Task: estimate the DD-r2SCAN result for the Zrᵢ defect in diamond cubic silicon (net spin 3 μB at charge +1 and 2 μB at charge 0) (remark: the spin is unsure; such values missed their lab check).
Answer: vertical emission energy if radiative (electron capture at charge +1) 0.26 eV, vertical photoionization energy (electron release from charge 0) 0.37 eV, vertical emission energy if radiative (hole capture at charge 0) 0.77 eV and vertical photoionization energy (hole release from charge +1) 0.89 eV

Task: estimate the HISS result for the (N_O–Hᵢ) defect complex in monoclinic hafnium oxide (P2₁/c, No. 14) (on the O site with 3 Hf neighbours at a mean 2.08 Å, net spin 1 μB at charge +1 and 0 μB at charge 0) (remark: one charge is never the lowest (negative U); such values missed their lab check).
Answer: vertical emission energy if radiative (electron capture at charge +1) 3.35 eV and vertical photoionization energy (electron release from charge 0) 6.19 eV

Task: estimate the DD-r2SCAN result for the (As_Si–V_O) defect complex in quartz (silica) (P3₂21, No. 154) (net spin 0 μB at charge +1 and 1 μB at charge 0, in a metastable form at charge +1) (remark: such values missed their lab check).
Answer: vertical emission energy if radiative (electron capture at charge +1) 2.03 eV, vertical photoionization energy (electron release from charge 0) 6.39 eV, vertical emission energy if radiative (hole capture at charge 0) 4.19 eV and vertical photoionization energy (hole release from charge +1) 8.56 eV

Q: What does DD-r2SCAN give for the Cᵢ defect in 4H-silicon carbide (net spin 0 μB at charge +2 and 1 μB at charge +1) (remark: such values missed their lab check)?
A: The vertical emission energy if radiative (electron capture at charge +2) is 1.91 eV, the vertical photoionization energy (electron release from charge +1) is 2.97 eV, the vertical emission energy if radiative (hole capture at charge +1) is 0.53 eV and the vertical photoionization energy (hole release from charge +2) is 1.59 eV.

Q: What does HISS give for the P_O defect in α-alumina (net spin 0 μB at charge +3 and 1 μB at charge +2, in a metastable form at charge +3) (remark: it has rearranged away from the named sites; one charge is never the lowest (negative U); such values missed their lab check)?
A: The vertical emission energy if radiative (electron capture at charge +3) is 2.78 eV, the vertical photoionization energy (electron release from charge +2) is 8.33 eV, the vertical emission energy if radiative (hole capture at charge +2) is 1.12 eV and the vertical photoionization energy (hole release from charge +3) is 6.66 eV.

Q: What does DD-r2SCAN give for the Ag_Si defect in beta-silicon nitride (net spin 4 μB at charge +1 and 3 μB at charge 0) (remark: the spin is unsure; such values missed their lab check)?
A: The vertical emission energy if radiative (electron capture at charge +1) is 5.50 eV, the vertical photoionization energy (electron release from charge 0) is 6.73 eV, the vertical emission energy if radiative (hole capture at charge 0) is 0.22 eV and the vertical photoionization energy (hole release from charge +1) is 1.45 eV.

Q: What does DD-r2SCAN give for the Wᵢ defect in wurtzite gallium nitride (net spin 0 μB at charge +4 and 1 μB at charge +3, in a metastable form at charge +4) (remark: such values missed their lab check)?
A: The vertical emission energy if radiative (electron capture at charge +4) is 1.94 eV, the vertical photoionization energy (electron release from charge +3) is 3.31 eV, the vertical emission energy if radiative (hole capture at charge +3) is 0.38 eV and the vertical photoionization energy (hole release from charge +4) is 1.75 eV.